DFT results

| compound | symmetry | system | functional | remark | result |
|---|---|---|---|---|---|
| Ba3Sb2O8 | R-3m | +1.2% biaxial strain in the (0001) plane | DFT-HSE06 | - | length of lattice vector a 6.180 angstrom; length of lattice vector c 21.14 angstrom; mass per unit volume 5.583 g/cm^3; mean nearest-neighbour distance 2.038 angstrom; min. Sb–1NN distance 1.860 angstrom; distance from Sb to its farthest first-shell neighbor 1.877 angstrom |
| Al$_3$B$_3$As$_4$Sb$_2$ | P3m1, no. 156 | - | DFT-r2SCAN | - | length of lattice vector a 3.811 angstrom; length of lattice vector c 19.08 angstrom; mass per unit volume 4.543 g/cm^3; mean nearest-neighbour distance 2.289 angstrom; min. Sb–1NN distance 2.273 angstrom; distance from Sb to its farthest first-shell neighbor 2.523 angstrom |
| Ti$_6$CN$_5$ | P$\bar{6}$m2, no. 187 | - | DFT-r2SCAN | doubtful | magnetic moment per atom 0.3 μB per atom |
| ZnHgS2 | P3m1 | - | SevenNet-l3i5+D3(BJ) (machine-learned potential) | - | formation energy from the elements -0.5 eV atom⁻¹ |